First-principles data

CSi3 (R3m), (11-20) surface, 6.8 Å film; PBE; workfunction: 4.76 eV
Hf$_3$ZrSe$_8$ (P2/m, No. 10), sheet, 1L; PBE+D3(BJ); computed energy gap: 0.45 eV